Simulation summary

When Cu on Al's site in α-Al2O3 [R-3c] (charge 0, spin 1, about C3 symmetry, nucleus: Al with 6 O at 1.86 to 1.97 Å, 2.64 Å from the atom with the most spin) is calculated with hybrid DFT (HSE06), the quadrupole coupling constant C$_Q$(²⁷Al) is 2.42 MHz, the asymmetry parameter of the electric-field-gradient (EFG) tensor is 0.00, the net spin within the atom's Voronoi cell is -0.004 electrons, the local s-channel spin population (PAW-sphere projection) is -0.001 electrons, the integrated p spin density inside the atomic PAW sphere is -0.002 electrons and the d-orbital spin population in the atom's PAW sphere is -0.001 electrons. When the V$_{N}$ defect in AlN (aluminum nitride) (charge -2, spin 1/2, about Cs symmetry, nucleus: Al with 4 N at 1.87 to 1.91 Å, 3.35 Å from the atom with the most spin, mean of 2 alike) is calculated with hybrid DFT (HSE06), the quadrupole coupling constant C$_Q$(²⁷Al) is -3.54 MHz, the asymmetry parameter of the electric-field-gradient (EFG) tensor is 0.50, the net spin within the atom's Voronoi cell is 0.005 electrons, the local s-channel spin population (PAW-sphere projection) is 0.001 electrons and the integrated p spin density inside the atomic PAW sphere is 0.002 electrons. We ran DD-PBE0 on HSE06 geometries on Al on Si's site next to a vacancy of O in α-quartz SiO2 [P3221] (charge 0, spin 1/2, about C1 symmetry, nucleus: Al with 3 O at 1.67 to 1.69 Å, part of the defect, 3.09 Å from the atom with the most spin) (remark: this charge is never the stable one) and found that its quadrupole coupling constant C$_Q$(²⁷Al) is 27.2 MHz and its net spin within the atom's Voronoi cell is 0.157 electrons. When Al on Si's site next to interstitial O in beta-Si3N4 [P63/m] (charge 0, spin 1/2, about C1 symmetry, nucleus: Al with 4 N at 1.80 to 1.99 Å and 1 O at 1.99 Å, part of the defect, 1.99 Å from the atom with the most spin) is calculated with DD-PBE0 on HSE06 geometries, the quadrupole coupling constant C$_Q$(²⁷Al) is 17.7 MHz and the net spin within the atom's Voronoi cell is -0.004 electrons. We ran r2SCAN on HSE06 geometries on the Al$_{Si}$–V$_{Si}$ pair in Si (charge 0, spin 1/2, about C2h symmetry, nucleus: Al with 6 Si at 2.75 to 2.80 Å, part of the defect, 2.75 Å from the atom with the most spin) (remark: sensitive to the k-mesh) and found that its quadrupole coupling constant C$_Q$(²⁷Al) is 1.97 MHz and its net spin within the atom's Voronoi cell is 0.000 electrons.